With r²SCAN with HSE06 band edges, we obtain for Cr on As's site in BaAs2O6 (C2/c) (site 4e at 0 0.69 0.25) a number of unpaired electrons in the +1 charge state of 0.00, a number of unpaired electrons in the 0 charge state of 1, a number of unpaired electrons in the -1 charge state of 2, a number of unpaired electrons in the -2 charge state of 3 and a number of unpaired electrons in the -3 charge state of 4. With hybrid DFT (HSE06), we obtain for Li on Mg's site in NiAs-type MgTe (P63/mmc) an E(-/0) - E$_{VBM}$ of 0.02 eV and an E$_{CBM}$ - E(-/0) of 1.49 eV. Calculations on the Ag self-interstitial in AgScSe$_{2}$ (P$\bar{3}$m1) (in the growth that favours it most) with r²SCAN with HSE06 band edges yield a formation energy in the +1 charge state with the Fermi level at the valence band maximum of 0.30 eV and a formation energy in the 0 charge state with the Fermi level at the valence band maximum of 1.81 eV. Calculations on Zr4CN3 (Pm-3m) with DFT (r2SCAN) yield a formation enthalpy of -1.74 eV atom⁻¹. With DFT (r2SCAN), we obtain for a neutral F vacancy in Al2SiO4F2 (Pnma) (F-rich) a defect formation enthalpy ΔH$_{f}$ of 6.98 eV. With hybrid DFT (HSE06), we obtain for an O vacancy in titanite-type CaAlTaO$_{5}$ (site 8f at 0.19 0.44 0.91) an E(0/2+) - E$_{VBM}$ of 4.17 eV, an E$_{CBM}$ - E(0/2+) of 1.37 eV, an E(-/0) - E$_{VBM}$ of 5.14 eV and an E$_{CBM}$ - E(-/0) of 0.41 eV. Calculations on Mg replacing In in SrCuInS$_{3}$ (P2$_{1}$/m) (in the growth that favours it most) with r²SCAN with HSE06 band edges (remark: further charges may be stable) yield a formation energy in the -1 charge state with the Fermi level at the valence band maximum of 0.50 eV. Calculations on Se replacing P in Zn$_{7}$P$_{10}$ (Fdd2) (site 16b at 0.08 0.25 0.21, in the growth that favours it most) with r²SCAN with HSE06 band edges (remark: further charges may be stable) yield a formation energy in the +1 charge state with the Fermi level at the valence band maximum of -0.81 eV and a formation energy in the 0 charge state with the Fermi level at the valence band maximum of 1.28 eV. With r²SCAN on a learned potential's paths, we obtain for Mg migration by the vacancy mechanism in Mg2C3 (C2/m) (charge: 2, path: the easiest that leads in all three directions) a 3D migration barrier of 1.05 eV. Calculations on Ca replacing Nd in Nd(IO$_{3}$)$_{3}$ (P2$_{1}$/c) with r²SCAN with HSE06 band edges (remark: 4f levels left out) yield an E(-/+) - E$_{VBM}$ of 1.06 eV and an E$_{CBM}$ - E(-/+) of 3.85 eV. Calculations on a dilute Ir solute in Heusler Co2MnSi (Fm-3m) with DFT (r2SCAN) (remark: it replaces Co) yield a solution enthalpy at the solid solubility limit of 0.16 eV, a change in volume on solute incorporation of 6.3 Å³ per solute atom and a solute magnetic moment of 0.1 μ_B. Calculations on Co replacing Mg in Mg$_{2}$CdZn$_{2}$Te$_{5}$ (I$\bar{4}$m2) (in the growth that favours it most) with r²SCAN+rVV10 with HSE06 band edges yield a formation energy in the 0 charge state with the Fermi level at the valence band maximum of 0.49 eV and a formation energy in the -1 charge state with the Fermi level at the valence band maximum of 2.19 eV. With hybrid DFT (HSE06), we obtain for Cl replacing S in molybdenite (MoS$_{2}$) (P6$_{3}$/mmc) (remark: further charges may be stable; The perfect crystal gains by a distortion that a defect or a carrier set off in another calculation, so it is probably unstable at 0 K, and these numbers are for the undistorted form) an emission FWHM at room temperature for hole capture in charge state 0 of 0.29 eV. With DFT (r2SCAN), we obtain for a (0 1 0)-oriented surface of BaAg$_{2}$SiS$_{4}$ (I222) (top layer 2 S, then BaAg$_{2}$Si, from the bulk band edges) an ionization energy of 4.99 eV. With PBE0, we obtain for Ca on Ga's site next to Li on Ga's site in β-Ga2O3 (C2/m) (remark: the host may rearrange around Ca_Ga–Li_Ga(+1)) a complex binding energy (isolated defects minus complex) for Ca$_{\mathrm{Ga}}$ (q = 0) + Li$_{\mathrm{Ga}}$ (q = +1) → (Ca$_{\mathrm{Ga}}$–Li$_{\mathrm{Ga}}$) (q = +1) of 1.58 eV. Calculations on a neutral V_In center in Co₂InSm (Pmma) (In-rich conditions) with DFT (r2SCAN) yield a formation energy of the unrelaxed defect of 1.85 eV and a change in total magnetization ΔM (4f moments not counted) of 0.5 μ_B. With r²SCAN with HSE06 band edges, we obtain for a Lu vacancy in Lu$_{5}$GaS$_{9}$ (P$\bar{1}$) (site 2i at 0.25 0.49 0.01) (remark: further charges may be stable) an E(2-/+) - E$_{VBM}$ of 0.94 eV, an E$_{CBM}$ - E(2-/+) of 1.82 eV, an E(3-/2-) - E$_{VBM}$ of 1.16 eV and an E$_{CBM}$ - E(3-/2-) of 1.59 eV. With DFT (r2SCAN), we obtain for a (1 0 0)-oriented surface of Co$_{3}$ZnGa$_{2}$ (P4/mmm) (top layer ZnGa$_{2}$, then 3 Co) a work function Φ of 3.55 eV. Calculations on V migration by the interstitial mechanism in BAs (F-43m) (zinc-blende, charge +1, unpaired electrons: 2) with DFT (r2SCAN) yield a 3D migration barrier of 2.56 eV. With r²SCAN+rVV10, we obtain for the (001) surface of Rb5GeP3 (Pnma) (ending in Rb over P) a surface energy σ of 0.26 J m-2. Calculations on Ho replacing Cd in Cd$_{4}$TeSe$_{3}$ (R3m) (site 3a at 0 0 0.49, in the growth that favours it most) with r²SCAN+rVV10 with HSE06 band edges yield a formation energy in the +1 charge state with the Fermi level at the valence band maximum of 0.17 eV and a formation energy in the 0 charge state with the Fermi level at the valence band maximum of 1.07 eV. Calculations on a (0 0 1)-oriented surface of PbTi$_{3}$O$_{7}$ (P2$_{1}$/m) (top layer O, then O and Ti) with DFT (r2SCAN) yield a surface energy σ of 0.91 J m-2. With r²SCAN+U, we obtain for Zn$_{2}$MnTa$_{2}$O$_{8}$ (C2/c) a net spin moment of 0.00 Bohr magnetons per atom. With hybrid DFT (HSE06), we obtain for a random alloy of Hf$_{0.75}$Zr$_{0.25}$O$_{2}$ (Pbca) an energy of the lowest conduction band near the k-point (0.37, 0, 0) above the valence-band top of 5.74 eV.